| Formula | Symmetry | Functional | Remark | Result |
|---|---|---|---|---|
| tetragonal HfNbTi<sub>2</sub>O<sub>8</sub> | P422 | DFT (PBE) | doubtful | DOS near E<sub>F</sub> (about ±0.4 eV) 0.307 states/eV per atom; spin polarisation near the Fermi level 67.33 % |
| CoTiVO4 | Imma | PBE+U | - | E<sub>f</sub> -2.52 eV/atom |